{"compound": "HfMo₂N₃", "space_group": "P-3m1", "method": "PBE+rVV10L", "theoretical band gap [eV]": 0.00}
{"compound": "FeCoB₂", "space_group": "Amm2", "method": "rSCAN", "theoretical band gap [eV]": 0.00}
{"compound": "Pb2Sn2I7Br", "system": "sheet, +2% biaxial strain in its plane", "method": "PBEsol", "theoretical band gap [eV]": 2.00}
{"compound": "cubic gallium(III) nitride", "measured": "band gap = 3.3 eV (cubic)", "method": "GW (G0W0 from LDA)", "theoretical band gap [eV]": 3.07}
{"compound": "2H-tungsten diselenide", "system": "-2.4% isotropic strain within the (0001) plane", "measured": "unstrained WSe2 (2H, P63/mmc): band gap = 1.2 eV (bulk, indirect)", "method": "PBE0@PBE", "theoretical band gap [eV]": 1.97}
{"compound": "ScPb2BiO6", "space_group": "Amm2", "system": "on the lattice of ScPb2TaO6", "method": "LAK", "theoretical band gap [eV]": 0.31}
{"compound": "Cu2CdO4", "space_group": "Fd-3m", "method": "LDA", "theoretical band gap [eV]": 0.00}
{"compound": "GePb₅", "space_group": "I-4m2", "system": "at p = 1 GPa", "method": "PBEsol", "theoretical band gap [eV]": 0.00}
{"compound": "ordered ZrGe₀.₅Si₀.₅O₄", "space_group": "I-4", "method": "HSE06@PBE", "theoretical band gap [eV]": 6.21}
{"compound": "Ta₂W₃C₂N₃", "space_group": "P3m1", "system": "+1% isotropic strain within the (0001) plane", "method": "PBE", "theoretical band gap [eV]": 0.00}
{"compound": "ordered Hf₀.₅Zr₀.₅TiNbN₃", "space_group": "P3m1", "system": "+1.2% isotropic strain within the (0001) plane", "method": "PBEsol", "theoretical band gap [eV]": 0.00}
{"compound": "Sr₃Sn₂O₇", "space_group": "I4/mmm", "method": "PBE", "theoretical band gap [eV]": 1.91}
{"compound": "HfTa₂NbC₄", "space_group": "R3m", "system": "at the lattice parameters of HfTa₂VC₄", "method": "LDA", "theoretical band gap [eV]": 0.00}
{"compound": "Si2N2O", "space_group": "Cmc21", "method": "HSE06@PBE", "theoretical band gap [eV]": 6.50}
{"compound": "CaGaSiH", "space_group": "P3m1", "system": "at the lattice parameters of CaGaGeH", "method": "HSE06", "theoretical band gap [eV]": 0.78}
{"compound": "aluminium tantalate", "space_group": "Cmmm", "method": "PBE0@PBE", "theoretical band gap [eV]": 4.46}